Simulation summary

| Formula | System | Method | Remark | Result |
|---|---|---|---|---|
| amorphous Ga-Zn-O with Ga:Zn = 1:1 | Ga atom (neighbours O at 1.81, 1.85 and 1.86 Å; H at 1.80 Å; nearest metal Zn at 2.86 Å; 1.65 Å from the defect) at an O vacancy holding one H (charge 0; as H on metal; the missing O was bonded to 2 Ga and 1 Zn; nearest metals Ga at 1.7 Å, Ga at 1.9 Å, Zn at 2.3 Å, Zn at 3.0 Å and Zn at 3.3 Å) | HSE06 on r2SCAN geometries | not checked against measurements; a learned potential made the glass; it may ionize in a larger cell; this method's Ga and In couplings were 30 to 70% too small in two measured radicals; the isotropic part lacks core polarization; this form is never the stable one in HSE06 | Fermi contact term of the ⁶⁹Ga nucleus 992 MHz; ⁶⁹Ga principal hyperfine coupling (smallest in magnitude) 952 MHz; principal ⁶⁹Ga hyperfine coupling constant of intermediate magnitude 953 MHz; principal value of A(⁶⁹Ga) with the largest magnitude 1070 MHz |
| amorphous In-Zn-O with In:Zn = 1:1 | O atom (bonded to 2 In and 1 Zn; 2.58 Å from the defect) at interstitial H (charge -1; as a hydroxyl; nearest metals Zn at 2.6 Å, Zn at 2.6 Å, In at 2.7 Å, In at 2.7 Å and Zn at 3.0 Å) | r2SCAN | not checked against measurements; a learned potential made the glass; it may ionize in a larger cell; metals trap two of the electrons, and in HSE06 such forms are almost never as stable as charge +1; includes a lasting rearrangement of the glass; without the cell's charged background, about 0.2 eV higher per unit of positive charge; with the core hole its sign may differ | initial-state O 1s core-level binding energy shift relative to the O average in the defect-free film -0.24 eV; ΔE<sub>B</sub>(O 1s, initial state) with respect to the same site in the defect-free cell 0.06 eV |